First-principles data

We ran r2SCAN+rVV10 shifted to the HSE06 gap on IrRbHCl6 (Pm, No. 6) and found that its calculated onset energy in excess of the band gap Eg is 0.34 eV, its direct absorption edge (α = 10 μm⁻¹) is 1.99 eV and its ideal solar cell efficiency for a 0.5 μm thick absorber with direct absorption only is 22.1 %. When RbAu3S2 (P-3m1) is calculated with r2SCAN shifted to the HSE06 gap+SOC, the calculated onset energy in excess of the band gap Eg is 0.28 eV, the direct absorption edge (α = 10 μm⁻¹) is 2.75 eV, the α_direct at λ = 589 nm is 0.00 per μm and the ideal solar cell efficiency for a 0.5 μm thick absorber with direct absorption only is 11.9 %. When Bi2TeSCl2 (P3m1, No. 156) is calculated with r2SCAN+rVV10 shifted to the HSE06 gap, the calculated onset energy in excess of the band gap Eg is 0.09 eV, the direct absorption edge (α = 10 μm⁻¹) is 2.77 eV, the α_direct at λ = 589 nm is 1.0 per μm and the ideal solar cell efficiency for a 0.5 μm thick absorber with direct absorption only is 20.9 %. When ordered Ge0.0625Si0.9375 (P-1, No. 2) is calculated with r2SCAN shifted to the HSE06 gap, the calculated onset energy in excess of the band gap Eg is 1.82 eV, the direct absorption edge (α = 10 μm⁻¹) is 3.17 eV, the α_direct at λ = 589 nm is 0.069 per μm and the ideal solar cell efficiency for a 0.5 μm thick absorber with direct absorption only is 3.4 %. We ran r2SCAN+rVV10 shifted to the HSE06 gap on Be2ThBa2As4 (C2/m, No. 12) and found that its calculated onset energy in excess of the band gap Eg is 0.40 eV, its direct absorption edge (α = 10 μm⁻¹) is 1.95 eV, its α_direct at λ = 589 nm is 13 per μm and its ideal solar cell efficiency for a 0.5 μm thick absorber with direct absorption only is 14.5 %. We ran r2SCAN+U shifted to the HSE06 gap on AmCrSr2O6 (P21/c, No. 14) and found that its calculated onset energy in excess of the band gap Eg is 0.04 eV, its direct absorption edge (α = 10 μm⁻¹) is 1.94 eV, its α_direct at λ = 589 nm is 22 per μm and its ideal solar cell efficiency for a 0.5 μm thick absorber with direct absorption only is 25.2 %. We ran r2SCAN+rVV10 shifted to the HSE06 gap on La3GaSe6 (Cmc21) and found that its calculated onset energy in excess of the band gap Eg is 0.20 eV, its direct absorption edge (α = 10 μm⁻¹) is 3.33 eV, its α_direct at λ = 589 nm is 0.00 per μm and its ideal solar cell efficiency for a 0.5 μm thick absorber with direct absorption only is 8.2 %. We ran r2SCAN shifted to the HSE06 gap on Al2CO (R-3m, No. 166) and found that its calculated onset energy in excess of the band gap Eg is 2.22 eV, its direct absorption edge (α = 10 μm⁻¹) is 4.59 eV, its α_direct at λ = 589 nm is 0.29 per μm and its ideal solar cell efficiency for a 0.5 μm thick absorber with direct absorption only is 6.3 %.